GaEuO₃ (space group C2/m), under uniaxial strain of -0.8% in the [100] direction; GGA-PBEsol; longest distance from Eu to its first shell of neighbours: 2.382 Å; mean transverse strain: 0.286 %